First-principles data

## sigma-9 (221)[1-10] symmetric tilt grain boundary in bcc Mo containing F, solute at the Mo site with the most free volume, 1 atom per 0.89 nm²
r2SCAN results
remark: this method missed its lab check; the solute relaxes over 1 Å off that site
segregation energy from a substitutional site in bulk Mo (negative if bound): -1.58 eV